First-principles data

Ba2TiSnO6 in No. 225 was studied in SevenNet-l3i5+D3(BJ) (machine-learned potential), where its E_f equals -2.76 eV/atom.

Within r2SCAN, 1T-TiSe2 (remark: doubtful: it includes the strain energy of another functional's geometry) is found to have an E_f of -1.27 eV/atom.

Within LAK, neutral Hg on the Se site (Hg_Se) in Hg2SeS in No. 115 (32-atom host supercell, chemical potentials taken from the elemental phases) (remark: doubtful: it includes the strain energy of another functional's geometry) is found to have a defect formation enthalpy ΔH_f of 1.65 eV.

A film with its surfaces parallel to the (001) planes of MgFe2O3 (with a thickness of about 13 Å) was studied in PBEsol, where its net magnetization equals 1.32 μB/atom.